4H-SiC, diffusion of the Sb_Si-V_Si complex, path: the lowest for long-range travel within one plane, charge +1
functional: GGA-PBEsol
remark: not checked against measurements
activation energy for migration: 6.45 eV

S at the Σ7 (321)[-111] symmetric tilt grain boundary in bcc Mo, one solute atom per 0.93 nm²
functional: r²SCAN
remark: this method missed its lab check
solute segregation energy to the lowest-energy site from a substitutional site in bulk Mo (negative if bound): -2.47 eV

gaseous NbCl5(OH2)⁻, doublet, anion of: aquapentachloroniobium
functional: ωB97X-D3(BJ)
zero-point energy: 0.857 eV

Cu_2 on α-cristobalite SiO₂(101) with 4.9 F/nm², unreacted on the surface
functional: HSE06+D3(BJ)//r²SCAN+rVV10
remark: the same calculation in r2SCAN+rVV10 missed its lab check
energy of the heaped or upright form less the flat-lying form: -0.04 eV

SiH₂F adsorbate on Ru/Si-terminated RuSi(110) in the CsCl structure
functional: r²SCAN+rVV10//rev-vdW-DF2
remark: the same calculation in rev-vdW-DF2 missed its lab check
ΔE_form with HF, SiH₄ and H₂ gases as the energy reference: -2.71 eV

an isolated pair of neutral Si and Mo atoms, lowest electronic state found, spin-unrestricted
functional: scalar-relativistic ωB97M-V
remark: unlike r2SCAN's
net number of unpaired electrons at 1.4 Å: 2
net number of unpaired electrons at 1.5 Å: 2
net number of unpaired electrons at 1.6 Å: 2
net number of unpaired electrons at 1.8 Å: 2
net number of unpaired electrons at 2 Å: 2
net number of unpaired electrons at 2.2 Å: 2

a-InGaZnO₄ at a low density of 5.24 g/cm³, O atom (of a hydroxyl; neighbours Zn at 2.11 Å (which has 4 O), In at 2.28 Å (6 O), In at 2.37 Å (6 O); H at 0.975 Å; 0.97 Å from the defect) at interstitial H (charge +1; as a hydroxyl; nearest metals Zn at 2.5 Å, Zn at 2.5 Å, In at 2.8 Å, In at 2.8 Å and Ga at 2.9 Å)
functional: r²SCAN
remark: such values missed their lab check; a learned potential made the glass; includes a lasting rearrangement of the glass
¹⁷O QCC (C_Q): -5.89 MHz
quadrupolar asymmetry: 0.40

In-Ga-O in the amorphous phase (In:Ga at. ratio 1:5), Ga atom (bonded to 4 O; 3.83 Å from the defect) at an O vacancy (charge +2; the missing O was bonded to 3 Ga; nearest metals Ga at 2.0 Å, Ga at 2.1 Å, Ga at 2.5 Å, In at 3.0 Å and Ga at 3.3 Å)
functional: HSE06 on r²SCAN geometries
remark: such values missed their lab check; a learned potential made the glass
nuclear quadrupole coupling constant C_Q of ⁷¹Ga: 18.4 MHz